DFT results

Compound & Case & Theory & Remark & Result \\
\hline
As–Hf pair (neutral atoms, isolated) & lowest-energy state found, classical scattering from the repulsive branch, as a function of c.m. collision energy & scalar-relativistic MP2 & not checked against measurements; less sure, as one determinant describes the pair poorly & momentum-transfer cross section at 100 eV 4.64 Å²; momentum-transfer cross section at 300 eV 2.96 Å²; momentum-transfer cross section at 1000 eV 1.67 Å² \\
Pb–Bi pair (neutral atoms, isolated) & lowest state found, φ defined by V(r) = (Z_1Z_2e²/4πε_0r)φ(r) & scalar-relativistic r2SCAN & not checked against measurements & screening function Φ(R = 0.45 Å) 0.0399; screening function Φ(R = 0.5 Å) 0.0312; screening function Φ(R = 0.6 Å) 0.0202; screening function Φ(R = 0.7 Å) 0.0137; screening function Φ(R = 0.8 Å) 0.00943; screening function Φ(R = 0.9 Å) 0.00661 \\